Computed values

According to r2SCAN+rVV10, the reaction O-[C3H9Si]* + InMe3 → O-InMe2* + [C3H9Si]Me (InMe3 = trimethylindium) at a full inhibitor layer of (dimethylamino)trimethylsilane (bound by SiMe3(NMe2) + H* → SiC3H9* + C2H7N; 2.8 per nm²), less one molecule per cell, on amorphous SiO<sub>2</sub> with 4.1 OH/nm² (surface cell area 1.45 nm²) (remark: one patch of a glass that a learned potential made; the slab has a lower form) has a reacting Si-C distance at the transition state of 2.03 Å, a reacting In-O distance at the transition state of 2.19 Å, a reacting Si-O distance at the transition state of 2.00 Å and a reacting In-C distance at the transition state of 2.56 Å.